Simulation summary

crystal; space group; theory; V/N [Å³ per atom]
SrAl2TiO6; I-42m; PBEsol+U; 9.9